r2SCAN with HSE06's shift gives a-(HfO₂)₀.₇₄₉(SiO₂)₀.₁₁₃(TiO₂)₀.₁₁₃(Ta₂O₅)₀.₀₂₆ (remark: a learned potential made the glass) a computed E_Tauc of 4.35 eV and a refractive index at 633 nm of 2.055.
r2SCAN+rVV10 gives a-Ga₂₀Ge₁₈Se₁₂S₅₀ (at.%) (remark: a learned potential made the glass) a density (d) of 3.429 g cm⁻³, a Young modulus of 28.1 GPa, a mean coordination of 2.94, an average nearest-neighbor bond length of 2.301 angstrom and an energy of formation of -0.460 eV per atom.